DFT results

crystal & symmetry & case & functional & remark & result \\
\hline
amorphous In-Ga-Zn oxide (In:Ga:Zn = 2:1:2) & - & Zn atom (bonded to 4 O; 2.59 Å from the defect) at interstitial H (charge -1; as a hydroxyl; nearest metals Zn at 2.6 Å, In at 2.7 Å, In at 2.7 Å, Zn at 2.9 Å and In at 2.9 Å) & r2SCAN meta-GGA & not checked against measurements; a learned potential made the glass; it may ionize in a larger cell; metals trap two of the electrons, and in HSE06 such forms are almost never as stable as charge +1; without the cell's charged background, about 0.2 eV higher per unit of positive charge; with the core hole its sign may differ & initial-state Zn 1s binding energy relative to the average for zinc in the defect-free film 0.11 eV; Zn 1s binding energy shift in the initial-state approximation, relative to the same atom without the defect 0.02 eV \\
F-terminated m-HfO$_{2}$($\bar{1}$11) (18.3 F nm⁻²) & - & etch step *HfF4 + HCl(g) → *HfF4-Cl + H (on 1 O) (HCl splitting its H-Cl bond), 1.31 nm² cell, Hf site starting with 1.96, 1.98 and 2.22 Å bonds to O and 2.01, 2.05, 2.14 and 2.34 Å bonds to F & transition-state theory on RPBE//r2SCAN+rVV10 & not checked against measurements; the surface is metastable, as it has a lower form & base-10 logarithm of the forward rate per unoccupied site in s⁻¹, from the gas at 1 Torr, 25 °C -29.6; base-10 logarithm of the forward rate per unoccupied site in s⁻¹, from the gas at 1 Torr, 250 °C -16.0; base-10 logarithm of the forward rate per unoccupied site in s⁻¹, from the gas at 1 Torr, 600 °C -8.6 \\
AlMe2(OiPr) adsorbed on bare Si(100), with buckled dimers (p(2×2)) & - & coverage 0.85 per nm², reacted: split into AlC4H10O (on Si) and CH3 (on Si), 1 Al-C bond opened & rev-vdW-DF2//r2SCAN+rVV10 & the same calculation in r2SCAN+rVV10 missed its lab check; counts from the monomer, though the vapour can be largely dimers; other products may be lower & reactive chemisorption energy, gas-phase reference (negative = exothermic) -3.20 eV \\
alpha-quartz SiO2 & P3221 & interstitial P & DD-RSH-CAM & a lower state may be missing; this method missed its lab check on levels & 0–0 transition energy for hole capture starting from charge state 0 5.58 eV; relaxation energy E$_{rel}$ (hole capture, initial charge 0) 2.02 eV; mean phonon energy ħω for hole capture at q = 0 69 meV; classical energy barrier for hole capture by multiphonon emission at charge 0 1.56 eV; emission maximum assuming radiative hole capture by a center of charge 0 3.56 eV; emission FWHM at 300 K for hole capture in charge state 0 0.94 eV \\
Gd-substituted polar orthorhombic Hf$_{0.5}$Zr$_{0.5}$O$_{2}$ with Gd on 6.25% of cation sites and 1.56% of the O sites vacant to compensate it & - & (111) film with ε$_{xx}$ = ε$_{yy}$ = +2% in the film plane, one Hf$_{15}$Zr$_{15}$Gd$_{2}$O$_{63}$ SQS supercell, homogeneous reversal via space group Pbcm, O atoms traversing the cation planes & DFT (PBEsol) & not checked against measurements & energy barrier for polarization reversal 155.9 meV per formula unit; E$_{reversed}$ − E$_{initial}$ (dopants fixed in place) -2.7 meV per formula unit; P$_{s}$ along c (ΔP/2) 69.6 μC cm⁻² \\
gas-phase reaction BH2(iBu) → BH2 + iBu & - & - & a collision-limit estimate on PBE0-D3(BJ) & not checked against measurements & upper-bound log10 k(p→∞) at 200 °C, with k in s⁻¹ -27.8; upper-bound log10 k(p→∞) at 300 °C, with k in s⁻¹ -19.7; upper-bound log10 k(p→∞) at 400 °C, with k in s⁻¹ -14.0 \\
adsorbate-free Ru(0001) & - & surface Ru atom (bonded to 9 Ru, and to 2 C and Ru of the adsorbate; 0.1 Å above the adsorbate-free surface's top heavy atom) beside intact adsorbed (2,4-dimethylpentadienyl)(ethylcyclopentadienyl)ruthenium, surface coverage 0.99 nm⁻² & PBEsol ΔSCF on r2SCAN+rVV10 geometries & its lab check passed, but had no case like this; partly dissociated, with a bond stretched by over 18% & binding energy E$_{b}$ of the ruthenium 3d5/2 level with respect to the Fermi energy after calibration to one experimental line 279.92 eV; E$_{B}$(Ru 3d5/2) − E$_{B}$(substrate Ru 3d5/2) -0.07 eV \\
H-terminated 4H-SiC(0001) (one H per surface Si atom) & - & reaction Si-H* + HfCl4 → Si-HfCl3* + HCl, 0.98 nm² supercell & r2SCAN+rVV10 & on the hexagonally stacked one of this polytype's two terraces & Bader charge on the reacting Si atom in the transition state 1.73 e; Bader charge on the reacting H atom in the transition state 0.24 e; Bader charge on the reacting Hf atom in the transition state 2.27 e; Bader charge on the reacting Cl atom in the transition state -0.36 e \\
atomic H adsorbed on bare NiSi(010), in the setting Pnma, whose b is the shortest axis & - & coverage 0.89 per nm² & RPA@PBEsol//r2SCAN+rVV10 & not checked against measurements; the thin slab distorts; the surface is metastable, as it has a lower form & E$_{ad}$ (negative values indicate attraction to the surface) -2.89 eV \\
metathesis reaction MoOCl$_{3}$ + SiH(CH$_{3}$)$_{3}$ → MoH(O)Cl$_{2}$ + SiCl(CH$_{3}$)$_{3}$ in the gas phase & - & - & r2SCAN-D4//ωB97X-D3(BJ) & not checked against measurements & Δ$_{r}$H(298 K) -17.9 kJ mol⁻¹ \\
pseudomorphic Mo on Ir(110) & - & - & DFT (PBEsol) & the same calculation in r2SCAN+rVV10 missed its lab check on wetting & per-atom energy of deposited monolayer 1 relative to the unstrained bulk metal (negative if the film wets the substrate) -0.40 eV; energy change per atom on transferring metal from its unstrained bulk to monolayer 2 0.37 eV; energy change per atom on transferring metal from its unstrained bulk to monolayer 3 0.21 eV; γ(1 ML/substrate) − γ(bare substrate), with μ$_{metal}$ = E$_{bulk}$ -0.62 J/m²; binding energy per atom of the first monolayer relative to free atoms (positive = bound) 7.52 eV; overlayer-to-subsurface energy difference per atom, E$_{sub}$ − E$_{surf}$, for the first ML capped by one substrate layer -0.44 eV \\
monoclinic ZrO$_{2}$ & No. 14 & N$_{O}$ defect, charge +2, spin 1/2, on the O site with 3 Zr at a mean 2.09 Å, about C1 symmetry, nucleus: O with 3 Zr at 2.07 to 2.18 Å, 2.63 Å from the atom with the most spin & r2SCAN on HSE06 geometries & in a test radical the isotropic part was over 25% off the all-electron value & isotropic hyperfine parameter a for ¹⁷O -6.99 MHz; ¹⁷O anisotropic HFCC A$_{aniso}$ (A∥ = A$_{iso}$ + 2A_aniso) -5.34 MHz \\
amorphous phase of In-Ga-Zn-O with 2:1:3 cation stoichiometry & - & O atom (neighbours In at 2.13 Å (which has 5 O), In at 2.16 Å (6 O), In at 2.20 Å (4 O), In at 2.32 Å (5 O); 3.13 Å from the defect) at an O vacancy (charge +1; the missing O was bonded to 3 In and 1 Zn; nearest metals Zn at 1.9 Å, In at 2.1 Å, In at 2.6 Å, In at 2.6 Å and In at 3.2 Å) & HSE06 on r2SCAN geometries & not checked against measurements; a learned potential made the glass; it may ionize in a larger cell; this form is never the stable one in HSE06 & Fermi contact coupling A$_{iso}$ of ¹⁷O -64.2 MHz; smallest-magnitude principal value of the ¹⁷O hyperfine tensor -54.2 MHz; ¹⁷O hyperfine tensor eigenvalue of second-largest magnitude -54.4 MHz; largest-magnitude principal value of the ¹⁷O hyperfine tensor -84.0 MHz \\
the reaction SiH3F* → SiH2F* + H* on Si/Ti-terminated C54-TiSi2(131) (axes a < b < c) & - & - & optB88-vdW//rev-vdW-DF2 & not checked against measurements & ΔE$_{r}$ (each adsorbed species calculated separately) -0.46 eV \\
TiN(111), with a full layer of O in the places of the next N, and H on one O in three & - & N atom (in C8H27MoN4; bonded to 2 C and Mo) of reacted Mo(NMe2)4 (turned into C8H27MoN4 (with H3 from the slab, on O)), coverage 1.08 per nm² & PBEsol ΔSCF on r2SCAN+rVV10 geometries & its lab check passed, but had no case like this; an idealized termination; other products may be lower; the hole is probably overscreened in this small cell; a charge-transfer final state, so the main line may lie higher & binding energy E$_{b}$ of the nitrogen 1s level with respect to the Fermi energy after calibration to one experimental line 398.99 eV; E$_{B}$(N 1s) − E$_{B}$(substrate N 1s) 1.55 eV \\
gas-phase reaction AsBr3 + H2O → AsBr2(OH) + HBr & - & - & r2SCAN-D4//PBE0-D3(BJ) & not checked against measurements; the barrier from the reactants' complex may be much higher & H$_{TS}$ − ΣH(separated reactants) at 298 K, one step 46.9 kJ mol⁻¹ \\